Simulation summary

r²SCAN on HSE06 geometries predicts that Cᵢ-Si_C in 4H-silicon carbide (4H polytype, charge +1, spin 1/2, on the quasi-cubic site of C, about Cs symmetry, nucleus: Si with 4 C at 1.80 to 1.89 Å, 1.8 Å from the atom with the most spin) (remark: this charge is never the stable one) has a net spin on the atom (in its Voronoi cell) of -0.001 electrons.

PBEsol on HSE06 geometries predicts that the Rhᵢ defect in monoclinic hafnium oxide (P2₁/c, monoclinic) (charge +2, spin 1/2, about Ci symmetry, nucleus: Hf with 7 O at 2.04 to 2.25 Å and 1 Rh at 2.57 Å, 2.57 Å from the atom with the most spin, mean of 2 alike) has a net spin on the atom (in its Voronoi cell) of -0.002 electrons.

DD-PBE0 on HSE06 geometries predicts that In on Si's site next to S on Si's site in diamond cubic Si (Fd-3m) (charge 0, spin 1/2, about C3v symmetry, nucleus: Si with 4 Si at 2.36 Å, 4.49 Å from the atom with the most spin, mean of 3 alike) (remark: probably depends on the cell's size) has a net spin on the atom (in its Voronoi cell) of 0.001 electrons.

r²SCAN on HSE06 geometries predicts that Y_Zr-Ti_Hf in ordered Hf₀.₅Zr₀.₅O₂ (Pc, monoclinic) (polar orthorhombic phase, Hf and Zr in alternate (001) planes, charge 0, spin 1/2, about C1 symmetry, nucleus: Y with 8 O at 2.16 to 3.02 Å, part of the defect, 2.38 Å from the atom with the most spin) (remark: a lower, rearranged state exists) has a net spin on the atom (in its Voronoi cell) of -0.001 electrons.